DFT results

one-shot HSE06 on r2SCAN+rVV10 orbitals and geometries predicts that a free-standing (-111) slab of monoclinic (P21/c) HfO2 with 2 cation layers (bare) (remark: not checked against measurements; the k-mesh can miss a band edge) has an ionisation energy (mean of both faces) of 7.53 eV, an electron affinity (mean of both faces) of 2.01 eV and a calculated band gap (counting any surface states) of 5.5 eV.